First-principles data

aluminum nitride, Zn_Al–Ti_Al center, charge -1, spin 1/2, about Cs symmetry, nucleus: Al with 4 N at 1.84 to 1.90 Å, 3.12 Å from the atom with the most spin, mean of 2 alike
functional: r2SCAN on HSE06 geometries
remark: the isotropic part lacks core polarization
isotropic hyperfine parameter a for ²⁷Al: 7.05 MHz
²⁷Al anisotropic hyperfine constant b (A∥ = a + 2b): 0.88 MHz

Si(100)-(2×1), with one Br on each dimer atom, after replacing 5.1 Br per nm² by F, reaction Br(surface) + HF(g) → F(surface) + HBr(g), 1.18 nm² cell
functional: HSE06//r2SCAN+rVV10
remark: r2SCAN+rVV10 missed its lab check on metals
cumulative average reaction energy up to this coverage, starting from zero: -0.18 eV
coverage-averaged reaction energy, 3.4 nm⁻² → this coverage: -0.12 eV

molybdenum in #229, Cl-F complex (substitutional Cl and off-center substitutional F on two Mo sites), 108-atom host supercell
functional: PBEsol on rescaled r2SCAN geometries
remark: not checked against measurements; may include binding to the vacancy beside F; the two sharing one site, which wasn't tried, may be lower; the interaction reaches far, so further shells and periodic images may matter; only an order of magnitude, with no vibrational entropy
equilibrium log₁₀[c_pair/(c1 c2)] in dilute solution at 100 °C (c1 and c2 for unpaired atoms, all concentrations per host atom): 20.8
equilibrium log₁₀[c_pair/(c1 c2)] in dilute solution at 400 °C (c1 and c2 for unpaired atoms, all concentrations per host atom): 11.4

amorphous phase of In-Ga-Zn-O with 1:4:1 cation stoichiometry, O atom (bonded to 3 Ga; 3.14 Å from the defect) at interstitial H (charge -1; as H on metal; nearest metals Zn at 1.8 Å, In at 1.9 Å, Ga at 2.9 Å, Zn at 2.9 Å and In at 3.1 Å)
functional: HSE06 on r2SCAN geometries
remark: such values missed their lab check; a learned potential made the glass; usually not the lowest form at this charge
¹⁷O NMR quadrupolar coupling parameter C_Q: 4.36 MHz